Q: What does r2SCAN ΔSCF on r2SCAN+rVV10 geometries give for an N atom (in C6H14NSi; bonded to 2 C and Si) of reacted SiH3(NiPr2) (split into C6H14NSi (on Ir) and 3 × H (on Ir)) on adsorbate-free Ir(111) (areal coverage of 0.98 per square nanometer) (remark: not checked against measurements; other products may be lower)?
A: The core-level N 1s binding-energy shift (relative to N bonded to 2 C and Si in gaseous SiH3(NiPr2), after adding the adsorbate-free surface's work function) is -0.14 eV, the initial-state part of the N 1s shift (relative to N bonded to 2 C and Si in gaseous SiH3(NiPr2), after adding the adsorbate-free surface's work function) is 1.97 eV and the final-state (screening) part of the N 1s shift (relative to N bonded to 2 C and Si in gaseous SiH3(NiPr2), after adding the adsorbate-free surface's work function) is -2.11 eV.

Task: estimate the r2SCAN+rVV10 result for the reaction Zr(CH3)2* + F* + CH4(g) → Zr(CH3)3* + HF(g) at the added Zr atom (originally bonded to 6 F) on β-ZrF4(100) with one added ZrF4 unit (1.54 nm² cell) (remark: not checked against measurements).
Answer: reaction energy of the ligand's uptake 2.90 eV

Task: estimate the rev-vdW-DF2 result for SiCl2 adsorbed on Si-terminated ZrSi2(021) (axes c < a < b).
Answer: shortest bond from adsorbate Si to surface Si 2.40 Å, shortest bond from adsorbate Si to surface Zr 3.29 Å and longest Cl-Si bond length within the adsorbate 2.11 Å

Task: estimate the r2SCAN+rVV10 result for an unsupported w-ZnO(11-20) film (P6_3mc, 10 cation layers) (1 added O (peroxo) per side per 29 Å² cell) (remark: the same calculation in HSE06 missed its lab check; the k-mesh can miss a band edge).
Answer: ionisation energy (from the bulk band edge, mean of both faces) 6.68 eV

Task: estimate the PBE0-D3(BJ) on r2SCAN+rVV10 geometries result for one H2 molecule in Al3O3N glass (lowest-energy site in one cell, centered 2.11 Å from the nearest atom of the pristine glass, shortest contact H–Al 2.10 Å) (remark: not checked against measurements; a learned potential made the glass; for the intact gas, which may also react with the glass).
Answer: solution energy (from the free gas, negative if bound) 0.25 eV

Task: estimate the rev-vdW-DF2 result for WCl6 (space group R-3) (remark: not checked against measurements; has imaginary modes).
Answer: formation energy -1.04 eV/atom
As measured, it has a formation enthalpy of -593.7 kJ/mol (298.15 K).

Task: estimate the r2SCAN result for an O atom (bonded to 1 H at 1.02 Å, 1 Ti at 2.02 Å and 1 Zr at 2.06 Å; bonded to the added H; 2.0 Å into the monoclinic ZrO2(010) from the electrode's outer plane) at H on O's site (2.0 Å into the monoclinic ZrO2(010) from the electrode's outer plane) in a stack of monoclinic ZrO2(010) between TiN(001) electrodes with 5.5 more O per nm² (remark: one small model of the interface; includes a wider rearrangement of the stack; atoms move off their sites).
Answer: Bader charge of O (ground state) -1.29 e and gain of electrons on the atom with a core hole (in the bands within about 1 eV of the Fermi level) 0.00

Task: estimate the transition-state theory with Eckart tunneling on r2SCAN-D4//ωB97X-D3(BJ) result for the gas-phase reaction Mo(CO)5 + Si(OH)(OSiH3)3 → MoH(OSi(OSiH3)3)(CO)5 (second reactant: a molecular model of a lone silanol; surface modeled: silica) (remark: not checked against measurements).
Answer: log10 of the rate constant in cm³ molecule⁻¹ s⁻¹ (100 °C, high-pressure limit) -24.8, log10 of the rate constant in cm³ molecule⁻¹ s⁻¹ (200 °C, high-pressure limit) -23.1, log10 of the rate constant in cm³ molecule⁻¹ s⁻¹ (300 °C, high-pressure limit) -22.0 and log10 of the rate constant in cm³ molecule⁻¹ s⁻¹ (400 °C, high-pressure limit) -21.2

Q: What does RPBE//r2SCAN+rVV10 give for the reaction Cl* + SiH3* → SiH3Cl (ligand's removal by a reducing agent's fragment; following SiH3Cl → SiH3* + Cl*; the grafted Si is bonded to three Mo of the surface) on pristine Mo(110) surface (in-plane supercell area 1.12 nm²) (remark: not checked against measurements)?
A: The reaction energy (to the separated products) is 2.57 eV.

Q: What does r2SCAN on r2SCAN+rVV10 geometries give for a Ti atom (bonded to 4 O, and to O of the surface) of intact adsorbed Ti(OiPr)4 on hydroxylated α-Al2O3(0001) termination with 15.3 μ-OH/nm² (areal coverage of 0.73 per square nanometer) (remark: less sure, as electrons probably drifted into a level that the hole pulls down)?
A: The Bader charge of Ti (with the core hole, counting its charge) is 2.03 e and the adsorbate's gain of Bader electrons with the core hole (which overstates the charge transfer) is 0.21.

Q: What does r2SCAN+rVV10//rev-vdW-DF2 give for WOF3_ads → WOF2_ads + F_ads on silicon-terminated tetragonal WSi2(112) (remark: the same calculation in rev-vdW-DF2 missed its lab check; no saddle, as the path falls straight to the products; the top lies below the separated reactants or products)?
A: The energy of the proposed path's top above the adsorbed reactant is -0.10 eV.

Q: What does BEEF-vdW on rescaled rev-vdW-DF2 geometries give for O absorbed interstitially just beneath the NiSi(111) surface with Ni/Si termination (axes b < a < c, 1.3 O atoms/nm², most stable site up to 2.15 Å deep) (remark: the same calculation in rev-vdW-DF2 missed its lab check on pure metals; a host atom moved far off its site; metastable, as a structure with a displaced host atom lies over 1 eV lower)?
A: The absorption energy (O taken from gaseous H2O minus H2, negative if exothermic) is 2.33 eV and the energy relative to O on the surface is 3.58 eV.

Q: What does r2SCAN give for NbPd2 (space group Immm) (remark: not checked against measurements)?
A: The share of the Fermi surface area (open sheets) is 100 %.

Q: What does ωB97M(2)//PBE0-D3(BJ) give for the gas-phase reaction Ir(iPr-amd)(cod) + H2 → IrH(cod) + HiPr-amd (cod: 1,5-cyclooctadiene, iPr-amd: N,N'-diisopropylacetamidinato) (remark: not checked against measurements)?
A: The reaction enthalpy at 298 K is 188.8 kJ/mol.

Task: estimate the r2SCAN + Boltzmann transport with a constant mean free path result for Heusler AlNi2Zr (geometry optimized at the r²SCAN level) (remark: this method missed its lab check; the lattice has imaginary phonons at 295 K in one or more functionals; the bands' parts of the mean Hall coefficient nearly cancel, so unequal scattering could change even its sign).
Answer: ordinary weak-field Hall coefficient at 295 K (negative if electron-like) 0.059 ×10⁻¹⁰ m³/C

Q: What does r2SCAN+rVV10 give for the ligand transfer F* + BCl3 → Cl* + BFCl2, which hands Cl to a top Al atom (originally bonded to 6 F; already with 2 Cl in place of as many F) on 6-coordinate surface site on α-AlF3(01-12) (1.92 nm² slab cell) (remark: this method missed its lab check on barriers; a higher saddle may lie on the way; the barrier may be largely the molecule's release from another site; the product has a lower form)?
A: The overall barrier (largest rise from any state to a later one, desorption included) is 3.37 eV.

Task: estimate the PBEsol on rescaled r2SCAN geometries result for cleavage on the (10-10) plane of Ru (space group P63/mmc) (cut between atomic planes 1.56 Å apart) (remark: not checked against measurements; may be of another magnetic state).
Answer: relaxed work of separation (both faces together, in the 1×1 cell) 6.79 J/m², rigid work of separation (both faces together, unrelaxed) 6.96 J/m² and peak traction (in rigid separation, estimated at r2SCAN's peak opening) 47.1 GPa

Q: What does HSE06 give for the V_Mg defect in MgO (charge -1, spin 1/2, about C4v symmetry, nucleus: O with 5 Mg at 2.14 to 2.22 Å, with the most spin) (remark: HSE06, which gave the structure, may spread the hole too far)?
A: The net p spin on the atom (in its PAW sphere) is 0.613 electrons.

Q: What does HSE06 on r2SCAN geometries give for the 4H polytype of SiC (P6₃mc) with bismuth substituted for 2.08% of its carbon atoms (1.0×10²¹ dopants per cm³) (uncharged dopants in a regular array, each on a hexagonal site next to 4 silicon atoms, r2SCAN lattice as before doping, 3m symmetry at the dopant, SOC ignored) (remark: not checked against measurements; another form is close in energy, and other methods may prefer it; the valence band edge is ill-defined)?
A: The shift on doping of the lowest level into which the valence band edge splits is -0.296 eV, the spectral weight of the lowest level into which the valence band edge splits is 48 %, the shift on doping of the second-lowest level into which the valence band edge splits is 0.413 eV and the spectral weight of the second-lowest level into which the valence band edge splits is 46 %.

Q: What does r2SCAN ΔSCF on HSE06 geometries give for a Si atom (bonded to 1 O at 1.64 Å and 3 Si at 2.44 to 2.48 Å; 1.4 Å from the defect's centre; 1.3 Å into the Si from the interface) at an O vacancy (charge 0; 0.9 Å into the Si from the interface) in a stack of model structure 2 for the SiO2-on-Si(001) system (remark: atoms' shifts narrowly missed their lab check; one small model of the interface; the frozen core made Si's shifts 12% too large in test molecules)?
A: The core-level Si 2p binding-energy shift (relative to the same atom without the defect) is -0.55 eV.

Task: estimate the HSE06 result for the Gd_Zn defect in rhombohedral GaInO4Zn (space group R3m) (atoms exchanged with reservoirs of the pure elements) (remark: the guest's 4f shell is frozen; not checked against measurements).
Answer: formation energy with Fermi level in mid gap -4.93 eV, most stable charge with Fermi level in mid gap 1 e and formation energy with Fermi level at valence band top (charge +1) -6.45 eV

Task: estimate the HSE06 (relaxed in HSE06) result for oxygen interstitial (O_i) in a-In-Ga-Zn-O with In:Ga:Zn = 2:1:3 (averaged across sites) (remark: a learned potential made the glass; not checked against measurements, and a related check on crystals missed).
Answer: transition level below conduction band (0/-1) 0.35 eV, transition level below conduction band (-1/-2) 1.19 eV, transition level above valence band (0/-2) 1.46 eV, transition level above valence band (0/-1) 1.89 eV and transition level above valence band (-1/-2) 1.05 eV

Q: What does rev-vdW-DF2//r2SCAN+rVV10 give for dichlorodimethylsilane adsorbed on clean TiN(100) (in-plane cell area 1.16 nm²) (remark: not checked against measurements)?
A: The molecular adsorption energy (negative if bound) is -1.30 eV.

Task: estimate the B3LYP-D4/C-PCM with no outer waters result for aqueous [Ni(NCS)(H2O)5]⁺ (octahedral, triplet, ligand bound by 1 N; ligand, in any protonation state: thiocyanate).
Answer: highest harmonic wavenumber 3825 cm-1